{"compound": "bare Mo(110) surface", "system": "ordered monolayer of the thiol C6H5F9S (R-SH → RS* + ½ H2, R = 1H,1H,2H,2H-perfluorohexyl), surface density 2.86 molecules per nm², 1 in each cell", "method": "rev-vdW-DF2", "remark": "this kind of calculation missed its lab check; such tilts were far too large", "chain tilt with respect to the substrate normal [deg]": 52}
{"compound": "bare W(110) surface", "system": "ordered monolayer of the phosphonic acid C10H6F17O3P (R-PO(OH)2 → RPO3* + H2, R = 1H,1H,2H,2H-perfluorodecyl), surface density 2.83 molecules per nm², 1 in each cell", "method": "rev-vdW-DF2", "remark": "this kind of calculation missed its lab check; such tilts were far too large", "chain tilt with respect to the substrate normal [deg]": 49}
{"compound": "bare (111)-oriented Cu2O surface", "system": "ordered monolayer of the thiol C11H22S (R-SH → RS* + H*, R = undec-10-enyl, H* on a surface anion), surface density 3.23 molecules per nm², 1 in each cell", "method": "rev-vdW-DF2", "remark": "this kind of calculation missed its lab check; such tilts were far too large; a non-stoichiometric surface may be more stable; includes a rearrangement of the surface", "chain tilt with respect to the substrate normal [deg]": 51}
{"compound": "bare Ru(0001) surface", "system": "ordered monolayer of the thiol C11H25NS (R-SH → RS* + ½ H2, R = 11-aminoundecyl), surface density 5.29 molecules per nm², 1 in each cell", "method": "rev-vdW-DF2", "remark": "this kind of calculation missed its lab check; such tilts were far too large", "chain tilt with respect to the substrate normal [deg]": 1}